Simulation summary

compound  symmetry  system  theory  result
NbSiC$_{2}$  R3m  -  DFT-PBE  density of states within about 0.2 eV of the Fermi level 0.467 states/eV per atom; mean Fermi velocity 3.311 10⁵ m/s
TiInO$_{3}$  R3c  -  DFT-PBEsol  density of states within about 0.2 eV of the Fermi level 0.551 states/eV per atom
HfW$_{2}$CN$_{2}$  P3m1  under 12 GPa  revTPSS  density of states within about 0.2 eV of the Fermi level 0.405 states/eV per atom
HfTiTe4  P-3m1  -  optB88-vdW  density of states within about 0.2 eV of the Fermi level 0.390 states/eV per atom
W$_{3}$Re  Immm  ε_[010] = +1.6%, uniaxial  SCAN  density of states within about 0.2 eV of the Fermi level 0.591 states/eV per atom; mean Fermi velocity 6.676 10⁵ m/s
W2IrCu  Pmm2  -  DFT-PBE  density of states within about 0.2 eV of the Fermi level 0.665 states/eV per atom; mean Fermi velocity 3.958 10⁵ m/s; shear modulus (Hill average) 109.5 GPa; Young's modulus (Hill average) 290.8 GPa; Drude plasma energy (mean over directions) 4.851 eV; resistivity times mean free path, ρλ (mean over directions) 9.886 10⁻¹⁶ Ω m²
Zr2GaBi  Amm2  +4.5% shear strain between [001] and [010]  DFT-PBEsol  density of states within about 0.2 eV of the Fermi level 0.365 states/eV per atom; mean Fermi velocity 3.587 10⁵ m/s; energy relative to the unstrained cell 4.120 meV/atom; shear stress 1.386 GPa
LiNbS3  R-3c  at 16 GPa  TPSS  density of states within about 0.2 eV of the Fermi level 0.102 states/eV per atom
La$_{2}$FeNiGa$_{4}$  Amm2  biaxially strained by +2.4% in the (001) plane  vdW-DF-C09  density of states within about 0.2 eV of the Fermi level 0.763 states/eV per atom; spin polarisation near the Fermi level -6.04 %; largest spin moment on one atom 2.049 μB
Ni$_{4}$AuCuSn$_{2}$  R-3m  -  DFT-r2SCAN  density of states within about 0.2 eV of the Fermi level 0.473 states/eV per atom
SnSTe  R3m  at the lattice parameters of ReSTe  PBE+D3(BJ)  density of states within about 0.2 eV of the Fermi level 0.481 states/eV per atom; mean Fermi velocity 8.635 10⁵ m/s
ordered Zr$_{0.5}$Ti$_{0.5}$Si  Pmm2  under 5 GPa  WC  density of states within about 0.2 eV of the Fermi level 0.513 states/eV per atom; mean Fermi velocity 4.667 10⁵ m/s
TiW$_{2}$NbSi$_{4}$  Pmm2  ε_[010] = +1%, uniaxial  DFT-PBEsol  density of states within about 0.2 eV of the Fermi level 0.457 states/eV per atom; energy relative to the unstrained cell 1.036 meV/atom; uniaxial stress, positive in tension 2.599 GPa
MgSiN2  P-6m2  -  PBE+D3(BJ)  density of states within about 0.2 eV of the Fermi level 0.614 states/eV per atom; mean Fermi velocity 2.077 10⁵ m/s
GaAl$_{2}$  Immm  -  DFT (LDA)  density of states within about 0.2 eV of the Fermi level 0.403 states/eV per atom; mean Fermi velocity 13.17 10⁵ m/s
Si$_{5}$C$_{3}$Ge$_{2}$  R3m  shear strain of +1.12% between the [0001] and [1-100] directions  GFN1-xTB (tight binding)  density of states within about 0.2 eV of the Fermi level 0.189 states/eV per atom